Calculated properties

Within r2SCAN, Co2PdNi2 [R-3m] is found to have a calculated energy band gap of 0.0 eV.

As measured, unstrained SiC (phase not stated) has an electron mass of 0.6 m_e (mean value). Within GFN1-xTB (tight binding), 33R-carborundum (+3% strain applied along the [11-20] axis) is found to have a CBM effective mass of 0.58 m_e.

Experiment gives ScYO3 (amorphous) a band gap of 6.0 eV (film). Within PBE, ScYO3 [P3m1] is found to have a calculated energy band gap of 3.7 eV.

Within PBEsol, trigonal CaMg2Bi2 [#164] is found to have a G_VRH of 23.97 GPa, an E_Hill of 59.49 GPa, a c11 of 72.59 GPa, a c12 of 26.38 GPa and a c13 of 21.42 GPa.

Within PET-MAD-S 1.6 (machine-learned potential), rhombohedral ordered Ga0.4Al0.6As [#160] is found to have a G_VRH of 39.93 GPa, an E_Hill of 99.90 GPa, a c11 of 127.9 GPa, a c12 of 40.15 GPa, a c13 of 32.07 GPa and a c33 of 136.9 GPa.

rhombohedral TiBiAl2O6 [#146] (+1.5% shear, axes [11-20] and [1-100]) was studied in PBEsol (remark: doubtful: the gap is so narrow that the bands may be crossed or inverted), where its calculated energy band gap equals 0.0 eV.

rhombohedral In3Al2As4Bi [#160] was studied in MACE-MPA-0 (machine-learned potential), where its c44 equals 14.34 GPa.

trigonal InBP2 [#156] was studied in MS2 (remark: doubtful: so small a gap may close between the k-points), where its calculated energy band gap equals 0.1 eV.